Sc6ZnS2 (P-62c) by OFR2 (remark: doubtful: it includes the strain energy of another functional's geometry) => E − E(P6̄2m order, 0% unlike pairs) -43.21 meV per atom